DFT results

| crystal | symmetry | method | Pt 5d orbital occupancy per atom | occupied Pt 5d band centre relative to E<sub>F</sub> [eV] | In 5s orbital occupancy per atom | occupied In 5s band centre relative to E<sub>F</sub> [eV] | In 5p orbital occupancy per atom | occupied In 5p band centre relative to E<sub>F</sub> [eV] |
|---|---|---|---|---|---|---|---|---|
| Pt8InAl2 | C2/m | r2SCAN | 9.0 | -3.40 | 1.1 | -6.89 | 2.2 | -4.43 |